{"compound": "ordered Rb0.5Cs0.5IO3", "space_group": "Pm, monoclinic", "method": "PBEsol", "atomic volume [Å³ per atom]": 18.8}
{"compound": "InAl2PAs2", "space_group": "P3m1, trigonal", "system": "+2% [0001] uniaxial strain, lateral dimensions fixed", "method": "r2SCAN", "mean nearest-neighbour distance [Å]": 2.466, "shortest bond length from In to its first coordination sphere [Å]": 2.579, "maximum first-shell In–neighbour separation r_max [Å]": 2.668}
{"compound": "Ti2MoAl5", "space_group": "Pmmm, orthorhombic", "method": "MS-PBEl", "computed energy band gap [eV]": 0.00}
{"compound": "MgHf4InC2", "space_group": "P-6m2, hexagonal", "method": "HSE06", "remark": "doubtful: it includes the strain energy of another functional's geometry", "enthalpy of formation [eV/atom]": -0.68}
{"compound": "Ge3C", "space_group": "R3m, rhombohedral", "method": "PET-OMat-S (machine-learned potential)", "C44 [GPa]": 50.53, "isotropic Poisson ratio (VRH)": 0.259, "estimated Vickers hardness (empirical correlation) [GPa]": 7.076, "isotropic aggregate V_P [km s⁻¹]": 5.159, "v_t (polycrystal) [km s⁻¹]": 2.942, "Debye temperature from elastic constants [K]": 374.0}
{"compound": "LuIr4Au", "space_group": "F-43m, cubic", "system": "in the LuNi4Au lattice", "method": "PBEsol", "lowest optical phonon frequency at Γ (imaginary shown as negative) [cm-1]": -103.9}
{"compound": "ScInAl2O6", "space_group": "P-3m1", "method": "HSE06", "computed energy band gap [eV]": 4.74}
{"compound": "Ir2AlSi", "space_group": "Fm-3m, cubic", "method": "r2SCAN", "atomic volume [Å³ per atom]": 13.3}
{"compound": "Mg2In2Se3Te2", "space_group": "P-3m1", "method": "r²SCAN+D3(BJ)", "computed energy band gap [eV]": 1.60}
{"compound": "ordered Cd0.8Zn0.2S0.2Te0.8", "space_group": "R3m, rhombohedral", "system": "ε_biax = -1.5% in the (11-20) plane, all other strains zero", "method": "Stillinger-Weber (force field)", "remark": "without LO-TO splitting", "highest phonon wavenumber at q = 0 (without LO–TO splitting) [cm-1]": 346}
{"compound": "RbNa2Bi", "space_group": "Fm-3m, cubic", "method": "r2SCAN", "remark": "doubtful: two programs disagree under PBEsol", "atomic volume [Å³ per atom]": 32.0}
{"compound": "BaSiF6 (barium fluorosilicate)", "space_group": "Fm-3m, cubic", "method": "PET-MAD-S 1.6 (machine-learned potential)", "bulk elastic modulus [GPa]": 53}
{"compound": "Ba2Sr2Li3AgAs4", "space_group": "Imm2, orthorhombic", "method": "r2SCAN", "remark": "doubtful", "mean electronic dielectric constant ε_∞": 8.555, "polarization-averaged long-wavelength refractive index": 2.925}
{"compound": "CuAlSeS", "space_group": "Cm, monoclinic", "method": "LDA", "density of states N(E) averaged over approximately E_F ± 0.4 eV [states/eV per atom]": 0.151, "ΔE_mix vs. P3m1 CuAlSe2 and P3m1 CuAlS2 [meV/atom]": 13.21}
{"compound": "TiPS", "space_group": "P4/nmm, tetragonal", "method": "optB86b-vdW", "enthalpy of formation [eV/atom]": -1.14}
{"compound": "ordered Sr0.5Ca0.5W0.5Mo0.5O4", "space_group": "I-4, tetragonal", "method": "PET-OMat-S (machine-learned potential)", "Hill shear modulus [GPa]": 28.66, "Young's modulus (Voigt–Reuss–Hill average) [GPa]": 75.30, "C11 [GPa]": 115.8, "C12 [GPa]": 54.38, "C13 [GPa]": 42.21, "C33 [GPa]": 101.2}